r2SCAN+rVV10 gives the band of the Si-O stretch of OH bonded to Hf and Si (mixed with the motion of the slab's own bonds; one mode per cell) at the reacting site before the step O-HfCl3* + N2H4 → O-HfCl2(NHNH2)* + HCl (earlier: HfCl4 binds at O-H and loses Cl as HCl) on hydroxylated α-cristobalite SiO2(101) (single silanols, 4.9 OH/nm²) (cell area 1.6 nm²) (remark: such values missed their lab check in r2SCAN+rVV10; less sure, as it couples to atoms that were held) a harmonic frequency of 830 cm⁻¹ and a harmonic wavenumber with deuterium substituted for hydrogen of 809 cm⁻¹.
HSE gives Au on Mo's site in free-standing monolayer 2H-MoS2 (remark: such sites, shapes and spins missed their lab check) a total spin magnetization for charge state +2 of 1 Bohr magnetons, a minimum Au–S distance for defect charge +2 of 2.36 Å, a Bader partial charge on the Au atom, cell charge +2 of 0.26 e, a minimum Au–S distance for defect charge +1 of 2.36 Å, a Bader partial charge on the Au atom, cell charge +1 of 0.28 e and a minimum Au–S distance for defect charge 0 of 2.35 Å.
harmonic transition-state theory on optB88-vdW//rev-vdW-DF2 gives the reaction Rh(C2H5)F3* → RhF3* + C2H5* on Al/Rh-terminated RhAl(110) (remark: the same calculation in rev-vdW-DF2 missed its lab check on barriers) a base-10 logarithm of the forward reaction rate constant in s⁻¹ at 200 °C of -0.5, a base-10 logarithm of the forward reaction rate constant in s⁻¹ at 300 °C of 2.1, a base-10 logarithm of the forward reaction rate constant in s⁻¹ at 400 °C of 4.0 and a log₁₀(k_−1/s⁻¹), reverse step, per site with θ = 1 for each reacting adsorbate, T = 300 °C of 13.1.
PBEsol on rescaled r2SCAN geometries gives C trapped at a vacancy of Co in CoAl [Pm-3m] (C next to 1 Co and 4 Al, including the vacancy's formation, C taken from diamond, removed Co referred to the pure element) (remark: not checked against measurements; run without spin, though r2SCAN would give the crystal moments) a solution energy E_sol excluding zero-point energy of 4.25 eV.
HSE06 (partly with r2SCAN force constants) + T-matrix and Boltzmann transport gives Mg_{Zn} in ZnInGaO4 [R3m] (ordered structure, neutral charge state, defect concentration 1×10²⁰ cm⁻³) (remark: the same calculation in r2SCAN missed its lab check; the real, disordered material conducts heat much less well) an average phonon-defect scattering rate at 0.5 THz due to the mass difference only of 0.0019 ns⁻¹, an average phonon-defect scattering rate at 1 THz due to the mass difference only of 0.030 ns⁻¹, an average phonon-defect scattering rate at 1.5 THz due to the mass difference only of 0.15 ns⁻¹, an average phonon-defect scattering rate at 2 THz due to the mass difference only of 0.52 ns⁻¹, an average phonon-defect scattering rate at 3 THz due to the mass difference only of 5.8 ns⁻¹ and an average phonon-defect scattering rate at 4 THz due to the mass difference only of 18 ns⁻¹.
LDA on r2SCAN+rVV10 geometries gives Ta in place of Al at the 180° domain wall on (11-20) in wurtzite AlN (the armchair inversion boundary, charge +2, one defect per 107 Å² of wall, wall moving held flat) (remark: not checked against measurements; uncorrected for its images' field, which can attract the wall) an easier-direction activation barrier for a domain-wall step across the defect of 1.572 eV, a barrier to the wall stepping through the defect in the less favorable direction of 1.572 eV, an overall migration barrier of the domain wall past the defect in the easier direction of 1.994 eV and an overall energy barrier for the domain wall to pass the defect, harder direction of 1.994 eV.
ωB97X-D3(BJ) gives the transition state of the gas-phase ligand exchange SiCl(CH3)3 + Al(CH3)3 → Si(CH3)4 + Al(CH3)2Cl (singlet path) a breaking Si–Cl bond length of 2.44 Å, a MBO of the breaking Si–Cl bond of 0.53, a breaking Al–C bond length of 2.04 Å, a MBO of the breaking Al–C bond of 0.73, a Si-C distance (forming bond) of 2.53 Å and a Mayer's bond order for the nascent silicon-carbon bond of 0.36.
r2SCAN+rVV10 predicts that butanethiol adsorbed on Cu2O(100) with 5.6×10¹⁴ cm⁻² bridging OH (copper native oxide model) (1.43 nm² supercell) (remark: not checked against measurements) has a molecular adsorption energy (negative if bound) of -0.78 eV.
RPBE//rev-vdW-DF2 gives HCOOH on the (10-15) surface of ruthenium (remark: the same calculation in rev-vdW-DF2 missed its lab check; some starts fell apart, so it may be short-lived) a chemisorption or physisorption energy (negative if bound) of -0.52 eV and a formation energy relative to H2O(g), CH4(g) and H2(g) of 1.61 eV.
r²SCAN predicts that a Ge dangling bond (backed by two Si and one Ge) with added H near the interface of SiO2 on relaxed Si0.25Ge0.75(001) (0.9 angstroms inside the Si0.25Ge0.75 from interface 1) (remark: one site in one model; a lower structure may be missing; the same calculation in HSE06 missed its lab check) has an energy released on binding a free H atom, with the defect in charge state 0 both before and after of 3.29 eV, a H binding energy Eb (free-atom reference, EF at the Si0.25Ge0.75 VBM, positive = bound) of 3.29 eV, an energy cost of removing the bound H as a free atom with EF at mid-gap of Si0.25Ge0.75 of 3.07 eV and an energy cost of removing the bound H as a free atom with EF at the conduction band edge of Si0.25Ge0.75 of 2.83 eV.
HSE06-D3(BJ) on r2SCAN+rVV10 geometries gives a parallel bilayer of SnS2 on H-MoTe2 in AbA AbC stacking (stacking listed bottom to top, anions in uppercase, layers strained to a common in-plane lattice constant) (remark: not checked against measurements) an electrostatic potential jump from the vacuum below to the vacuum above of 6.0 mV.
HISS predicts that vacant O site near the boundary between non-crystalline HfO2 and non-crystalline InGaZn4O7 (in the amorphous HfO2, 1.8 Å away from interface 1) (remark: one site in one model; shallow levels aren't counted; the defect moves or rebonds away from this site; a lower structure may be missing) has a q for E_VBM ≤ EF ≤ E_CBM in a-InGaZn4O7 of 2 e.
optB88-vdW//rev-vdW-DF2 gives Al(CH3)F2 on the (111) surface of molybdenum (remark: the same calculation in rev-vdW-DF2 missed its lab check on binding energies) a harmonic free energy of adsorption at 10 Pa and 200 °C of -1.56 eV, a harmonic free energy of adsorption at 10 Pa and 300 °C of -1.28 eV and a harmonic free energy of adsorption at 10 Pa and 400 °C of -1.00 eV.
PBEsol ΔSCF on r2SCAN+rVV10 geometries predicts that a surface Ir atom (bonded to 9 Ir, and to Cl of the adsorbate; 1.2 Å below the adsorbate-free surface's top heavy atom) beside intact adsorbed AlMe2Cl on Ir(111) surface with a 1/4 ML (2×2) oxygen overlayer in fcc hollow sites (coverage 0.98 × 10¹⁴ cm⁻²) (remark: its lab check passed, but had no case like this; at best metastable, as a reacted form is lower) has an Ir 4f7/2 core-level binding energy (CLBE, Fermi-level reference, aligned to one measured peak) of 60.49 eV and an Ir 4f7/2 CLS relative to the substrate component of -0.32 eV.
harmonic transition-state theory on RPBE//rev-vdW-DF2 gives the reaction AlH3(N(CH3)3)* → AlH3* + N(CH3)3* on Al-terminated θ-CuAl2(001) precovered with 8.2 Cl per nm² (surface cell area 1.46 nm²) (remark: the surface itself rearranges; any barrier to entering the layer is left out; no saddle, and the path may rise further; may be too fast, as any rise to the separated fragments isn't counted) a log10 γ (reaction probability per gas-phase collision with the surface, no blocking by the layer, 300 °C) of -6.4.
RPBE//rev-vdW-DF2 predicts that the reaction Ru(CH3C(CH)C(CH2)CH3)* → Ru* + CH3C(CH)C(CH2)CH3* on Ru/Si-terminated CsCl-type RuSi(110) (remark: this method puts whole depositions too far uphill) has a ΔrE for separately adsorbed species of 1.20 eV.
transition-state theory on RPBE with r2SCAN+rVV10's prefactor predicts that a single ruthenium adatom on Cu(111) whose surface layer is a quarter Ga (remark: not checked against measurements; the added element's arrangement is assumed; only a scale, as the barrier is under 3 kT) has a jump rate per path along the easiest diffusion direction at 250 °C of 1.9e+11 s⁻¹ and a jump rate per path along the easiest diffusion direction at 400 °C of 3.2e+11 s⁻¹.
PBEsol ΔSCF on r2SCAN+rVV10 geometries predicts that an N atom (bonded to 2 C and Si, and to Hf of the surface) of intact adsorbed trimethyl(pyrrolidino)silane on amorphous HfO2 with 6.7 OH per nm² (coverage 0.84 per nm²) (remark: its lab check passed, but had no case like this; one small patch, and a learned potential made the glass) has a N 1s core-level binding energy (CLBE, from the surface's pre-adsorption vacuum level, aligned to one measured peak) of 403.32 eV.
r2SCAN-D4//ωB97X-D3(BJ) gives the I-loss channel forming RhO⁻ in DEA to gaseous RhOI (remark: not checked against measurements) a thermochemical onset at 0 K of 0.99 eV.
r2SCAN+rVV10 predicts that strontium-doped ZnO, rocksalt phase, doping level 8.33% of cation sites (zero external stress, random alloy modelled by one Zn44Sr4O48 SQS) (remark: not checked against measurements) has a cell parameter a of 4.351 Å.
r²SCAN gives an O atom (bonded to 3 In; 3.86 Å from the defect) at interstitial H (charge -1; as a hydroxyl; nearest metals Zn at 2.4 Å, Zn at 2.5 Å, In at 2.6 Å, In at 2.8 Å and In at 3.0 Å) in amorphous In-Ga-Zn oxide (In:Ga:Zn = 2:1:1) (remark: not checked against measurements; a learned potential made the glass; metals trap two of the electrons, and in HSE06 such forms are almost never as stable as charge +1; without the cell's charged background, about 0.2 eV higher per unit of positive charge; with the core hole its sign may differ) an O 1s binding energy shift in the initial-state approximation, relative to the O mean in the pristine film of -0.01 eV and a change in the atom's initial-state O 1s binding energy on introducing the defect of 0.08 eV.
GGA-PBEsol predicts that Mg-doped wurtzite ZnO with Mg on 25% of cation sites, confined to alternate (0001) planes (unstressed, Zn36Mg12O48 simulation cell, collective (uniform) polarization switching through a layered hexagonal intermediate structure) has a switched charge density along c divided by two (Ps) of 83.1 μC/cm2.
HSE06 on r2SCAN geometries predicts that an In atom (bonded to 5 O; 3.17 Å from the defect) at interstitial H (charge -1; as a hydroxyl; nearest metals In at 2.5 Å, In at 2.5 Å, In at 2.6 Å, In at 2.8 Å and In at 2.8 Å) in In2O3 with an amorphous structure (remark: such values missed their lab check, which had only other elements; a learned potential made the glass; it may ionize in a larger cell; metals trap two of the electrons, and in HSE06 such forms are almost never as stable as charge +1; includes a lasting rearrangement of the glass) has a ¹¹⁵In nuclear quadrupole coupling constant (C_Q) of 160 MHz.
r²SCAN predicts that La on Si's site in a stack of amorphous SiO2 between TaN(001) electrodes with 4.0 more O per nm² (3.7 Å from the electrode's outer plane at interface 1, in the amorphous SiO2, at a site bonded to 4 O, 8.0×10¹³ per cm²) (remark: one site in one model; includes another atom's leaving its site; only its sign was checked against measurements) has an electron injection barrier shift (positive = EWF increase) of -0.67 eV.
r2SCAN+rVV10 predicts that an unsupported (11-20) slab of corundum-type α-Ga2O3 (space group R-3c) containing 6 cation layers (orientation given for a 5.0 × 5.0 × 13.4 Å bulk cell, each surface carrying 2 adsorbed HF per 39 Å²) (remark: not checked against measurements; sensitive to the arrangement of H; the k-mesh can miss a band edge) has a VBM depth below the mean vacuum level of the two faces of 8.04 eV, a depth of the conduction band minimum below the vacuum level, averaged over both faces of 4.53 eV and a theoretical energy band gap (counting any surface states) of 3.52 eV.
LC-ωPBE-D3(BJ)/SMD//B3LYP-D4 predicts that the aqueous cleavage of the Si-O bond of Si(OH)2-O in the ring Si(OH)2O(SiH2O)3 (a cluster model of SiO2) by OH⁻ (3 additional explicit H₂O, etchant at 1 mol L⁻¹, associative reaction path) (remark: this method missed its lab check) has a reactant-complex free energy at 25 °C, referenced to the free reactants of -20.0 kJ mol⁻¹, a Gibbs free energy difference ΔG at 25 °C of transition state 1 (Si-O formation accompanied by H transfer) with respect to the sum of the isolated reactants of 49.5 kJ mol⁻¹, a ΔG(INT) vs. separated reactants (adduct, 25 °C) of 11.5 kJ mol⁻¹, a free energy of the second transition state (Si–O bond breaking) relative to the isolated reactants at 25 °C of 33.8 kJ mol⁻¹ and a Gibbs free energy of the product complex relative to the separated reactants at 25 °C of -9.1 kJ mol⁻¹.
optB88-vdW//r2SCAN+rVV10 predicts that the reaction HBpin → B(pin)* + H* (HBpin = pinacolborane) on amorphous Al2O3 with 7.2 OH per nm² (1.11 nm² cell) (remark: not checked against measurements; one patch of a glass that a learned potential made; the product is barely a minimum; the slab has a lower form) has a reaction energy from the separated reactants to the adsorbed products of -0.61 eV.
RPBE + defect scattering theory predicts that In_{Sc} in Al3Sc [Pm-3m] (remark: not checked against measurements) has a specific residual resistivity (dilute limit) of 14.0 μΩ cm per at.%.
r2SCAN+rVV10 predicts that the reaction MoO2Cl2 → MoO2Cl* + Cl* (dissociative adsorption) on bare Si(100), with buckled dimers (p(2×2)) (1.18 nm² surface cell) (remark: not checked against measurements; a more strongly bound state lies off this path; an electron probably moves on adsorption; the surface has already gained unpaired spins) has an adsorption energy prior to reaction, negative for binding of -2.64 eV.
ωB97X-D3(BJ) gives gaseous HfCl3(acac) (name: (acetylacetonato)trichlorohafnium) a smallest Cl–Hf–O bond angle of 88 degrees, a widest angle at hafnium between Hf–Cl and Hf–O bonds of 166 degrees and a θ(O–Hf–O) of 78 degrees.
PBEsol on r2SCAN geometries gives solute Ni atoms in CoSi2 [Fm-3m] (chemical potentials bounded by the elemental phases or spontaneous vacancy formation, competing compounds not considered) (remark: not checked against measurements) a Q_int (equilibrium, Co-rich, from the most stable site) of 2.90 eV and a Q_int (equilibrium, Si-rich, from the most stable site) of 3.70 eV.
scalar-relativistic ωB97M-V predicts that the isolated neutral Ne–I diatomic system (lowest-lying state found, measured from the free-atom dissociation limit) (remark: not checked against measurements) has a pair interaction energy at an interatomic distance of 0.5 Å of 1031.6 eV, a pair interaction energy at an interatomic distance of 0.6 Å of 596.1 eV, a pair interaction energy at an interatomic distance of 0.7 Å of 369.5 eV, a pair interaction energy at an interatomic distance of 0.8 Å of 234.5 eV, a pair interaction energy at an interatomic distance of 0.9 Å of 146.5 eV and a pair interaction energy at an interatomic distance of 1 Å of 91.53 eV.